First-principles data

elementary step *N2H4 → 2 *NH2 on Mo(321) in the presence of 3.6 preadsorbed N(CH3)2 species per nm², cell cross-section 1.11 nm^2; RPBE//rev-vdW-DF2 (remark: any barrier to entering the layer is left out); apparent activation energy relative to the gas-phase reactant: 0.46 eV
the reaction Ir(CH2CHCHCH2)(Cp)* → Ir(cyclo[CCHCHCHCH])(CH2CHCHCH2)* + H* on Ir(111) precovered with 5.6 CO per nm², 1.61 nm² cell; RPBE//rev-vdW-DF2 (remark: the barrier may be too low, as DFT didn't follow the whole path; any barrier to entering the layer is left out); apparent activation energy relative to the gas-phase reactant: 1.18 eV
reaction AlH3(N(CH3)3)* → AlH3* + N(CH3)3* on Ru(0001) carrying 11.8 preadsorbed F per nm², cell cross-section 1.02 nm^2; optB88-vdW//rev-vdW-DF2 (remark: the same calculation in rev-vdW-DF2 missed its lab check on clean surfaces' barriers; any barrier to entering the layer is left out; only an estimate, as no saddle converged); apparent activation energy relative to the gas-phase reactant: -1.49 eV
CH3CH2OH* → CH3CH2O* + H* on Rh(111) at a MeCp precoverage of 1.9 nm⁻², cell cross-section 1.57 nm^2; RPBE//rev-vdW-DF2 (remark: any barrier to entering the layer is left out); apparent activation energy relative to the gas-phase reactant: 1.00 eV